Simulation summary

Q: What does r2SCAN meta-GGA give for an In atom (neighbours O at 2.07, 2.09, 2.14, 2.24 and 2.28 Å; nearest metal In at 3.23 Å; 2.23 Å from the defect) at an O vacancy with one H 3.5 Å away (charge 0; as H on metal; the missing O was bonded to 1 In, 1 Ga and 2 Zn; the metals nearest to the vacant site are In at 1.7 Å, In at 2.2 Å, In at 2.3 Å, Zn at 2.9 Å and Ga at 3.4 Å) in amorphous In-Ga-Zn-O (In:Ga:Zn = 4:2:3) (remark: not checked against measurements; a learned potential made the glass; this method's Ga and In couplings were 30 to 70% too small in two measured radicals; the isotropic part lacks core polarization; this form is never the stable one in HSE06)?
A: The ¹¹⁵In hyperfine tensor average (A$_{xx}$ + A$_{yy}$ + A$_{zz}$)/3 is 50.1 MHz, the A$_{min}$(¹¹⁵In) (hyperfine principal value of smallest magnitude) is 38.6 MHz, the principal value of A(¹¹⁵In) with the second-largest magnitude is 41.2 MHz and the principal value of A(¹¹⁵In) with the largest magnitude is 70.5 MHz.